DFT results

| crystal | space group | system | theory | remark | result |
|---|---|---|---|---|---|
| delafossite CuInO2 | R-3m | (11-20) surface, 5.0 Å film | revPBE | - | ionisation energy 4.3 eV |
| hexagonal ordered Hf0.5Zr0.5N | No. 187 | neutral missing Hf atom (v_Hf), under -1.2% of biaxial strain in the (0001) plane, 36-atom cell | DFT-r2SCAN | - | DOS within ~0.4 eV of EF 0.254 states/eV per atom |
| tetragonal MnNi3Al4 | No. 123 | - | DFT-PBE | - | DOS within ~0.4 eV of EF 0.470 states/eV per atom; spin polarisation in the vicinity of the Fermi level -12.13 %; maximum local spin moment 2.056 μB |
| monoclinic Li2VAlO4 | No. 10 | neutral missing vanadium atom (Va_V), 32-atom cell, from the pure elements | DFT-PBE | - | formation energy E_f 2.2 eV |
| tetragonal Pt2Si | - | neutral missing Si atom (v_Si), 24-atom cell, Si-rich | PET-OMat-S (machine-learned potential) | - | formation energy E_f 2.3 eV |
| monoclinic Pb4SnS4Te | No. 8 | neutral missing Pb atom (v_Pb) (site 1 of 4), 30-atom cell, from the pure elements | DFT-PBEsol | - | formation energy E_f 1.6 eV |
| rhombohedral ordered Ga0.5Al0.5As0.5Sb0.5 | No. 160 | substitutional Pb impurity at the Al site (Pb_Al), 1 in 7 | DFT-r2SCAN | - | ΔE_sub 1.5 eV |
| (11-20) rhombohedral CuCrS2 surface | No. 160 | 6.9 Å film | DFT (LDA) | doubtful: it includes the strain energy of another functional's geometry | surface energy σ 0.9 J/m^2 |